DFT results

Cu2CoSnS4 [Fmm2], -3% uniaxial strain along [010] by LDA => net spin moment 0.00 μ_B/atom
PuRuB4 [Cmmm] by TM (remark: not the ground state) => net spin moment 0.75 μ_B/atom
VMnCo4Ga2 [R-3m], -1.5% biaxial strain in the (0001) plane by PBEsol => net spin moment 0.73 μ_B/atom
MnRuBr6 [C2/m], -2.4% biaxial strain in the (010) plane, other dimensions held by r2SCAN+rVV10 => net spin moment 0.83 μ_B/atom
Cs2CoH4 [I4/mmm] by PBEsol => net spin moment 0.14 μ_B/atom
RbVBr3 [P6_3/mmc] by PBEsol => net spin moment 0.60 μ_B/atom
Mn3Cu11 [C2/m] by PBEsol => net spin moment 0.81 μ_B/atom
CrAlF6 [P4/mmm], P4/mmm order with 33% unlike pairs by LDA+U => net spin moment 0.38 μ_B/atom